With DFT (r2SCAN), we obtain for ruthenium aluminide (RuAl) (space group Pm3̄m, cubic) (under [211] uniaxial tensile stress) (remark: run without spin, though a magnetic state lies lower at the highest stress; past the first instability in r2SCAN) a shortest interatomic distance d(Ru–Al) at the highest stress for pairs that were neighbours before straining of 2.52 Å, a maximum Ru–Al bond length at peak stress (bonds as defined in the unstrained crystal) of 3.05 Å, a min. Ru-Ru distance at max. stress (neighbors defined at zero strain) of 2.98 Å, a max. Ru-Ru interatomic distance at max. stress (zero-strain neighbor list) of 3.34 Å, a min. Al-Al distance at max. stress (neighbors defined at zero strain) of 2.98 Å and a max. Al-Al interatomic distance at max. stress (zero-strain neighbor list) of 3.34 Å.
With DFT (r2SCAN), we obtain for Ru substituting for Sc at the Σ5 (210)[001] symmetric tilt grain boundary in L12 Al3Sc (0.89 solute atoms per nm²) a shortest Ru–Al interatomic distance of 2.49 Å and a segregation-induced normal expansion of the grain boundary, relative to the undecorated boundary of 0.01 Å.